First-principles data

BiCrS2Br2 (Pmm2), +1.2% uniaxial strain along [010] by rev-vdW-DF2 => cell volume per atom 26.7 Å³/atom
CsRbAgInI6 (F-43m) by HSE06 => computed band gap E_g 0.00 eV